Q: What does RPBE on rescaled r2SCAN geometries give for a freestanding 2.28 nm (112) film of Al3Ti (I4/mmm, No. 139) (D022 structure, 10 atomic layers) (remark: this method missed its lab check on elements' work functions)?
A: The work function is 4.03 eV.

Q: What does ωB97X-D3(BJ) give for the transition state of the gas-phase protolysis Ti(CH3)Cl3 + (CH3)2NNH2 → Ti(CH3N(CH3)NH)(CH3)Cl2 + HCl (singlet path)?
A: The magnitude of the imaginary frequency is 107 cm-1 and the total Hirshfeld charge on the first reactant's atoms is -0.43 e.

Q: What does PBEsol on rescaled r2SCAN geometries give for mode I cleavage on (10-11) in TaN (P-6m2, No. 187) (WC-type structure, cut between atomic planes 1.59 Å apart, with Ta outermost on one side and N on the other) (remark: not checked against measurements)?
A: The relaxed work of separation (both faces together, in the 1×1 cell) is 6.71 J/m², the rigid work of separation (both faces together, unrelaxed) is 7.05 J/m² and the peak traction (in rigid separation, estimated at r2SCAN's peak opening) is 61.9 GPa.

Task: estimate the HSE06 ΔSCF on r2SCAN geometries result for Ge on La's site next to interstitial O in hexagonal La2O3 (P-3m1) (charge -1, on the O site with 4 La at 2.37 to 2.45 Å, atom: O with 1 Ge at 1.80 Å and 3 La at 2.55 to 2.67 Å, 1.8 Å from the defect) (remark: such values missed their lab check).
Answer: core-level O 1s binding-energy shift (relative to the same site in the perfect crystal) 0.93 eV and core-level O 1s binding-energy shift (relative to the mean over O's sites in the perfect crystal) 1.06 eV

Task: estimate the r2SCAN + one-dimensional multiphonon theory with HSE06 coupling result for the Ag_Ga defect in zinc blende GaAs (net spin 2 μB at charge 0 and 1 μB at charge -1) (remark: the carrier changes its orbital on the way; from an extrapolated curve; other routes probably dominate; such values missed their lab check badly, and real capture can be far faster).
Answer: direct multiphonon capture cross-section at 300 K (hole capture at charge -1) 5.2e-15 cm²

Task: estimate the r2SCAN result for the (La_Hf + N_O) complex in HfO2 (Pca21, No. 29) (charge +2, at a 3-fold site of O, C1 symmetry, local vibrational mode: the only one, mainly a stretch of O-N) (remark: its lab check passed, but had no case like this).
Answer: harmonic wavenumber 934 cm-1, harmonic wavenumber (¹⁵N in place of ¹⁴N at the defect's N) 916 cm-1 and harmonic wavenumber (¹⁸O in place of ¹⁶O at an O 1.45 Å from the defect's N) 917 cm-1

Q: What does LDA give for Y,V-codoped polar orthorhombic HfO2 (Pca2₁) with 6.25% Y and 6.25% V on the cation sites (stress-free, one quasi-random Hf28Y2V2O64 cell, single domain, axis 1 the long one and 3 along the polarization as counted from fluorite) (remark: not checked against measurements)?
A: The piezoelectric constant e31 is -2.61 C/m², the piezoelectric constant e32 is -2.08 C/m², the piezoelectric constant e15 is -0.29 C/m² and the piezoelectric constant e24 is 0.54 C/m².

Task: estimate the r2SCAN result for interstitial O near the interface of amorphous ZrO2 on amorphous Al2O3 (5.3 Å into the amorphous ZrO2 from interface 1, bonded to 1 O + 2 Zr at charge +2, bonded to 3 Zr at charge -2) (remark: one site in one model; the glass itself may hold the carrier; the same calculation in HSE06 missed its lab check).
Answer: transition level above valence band of amorphous ZrO2 (+1/0) 0.64 eV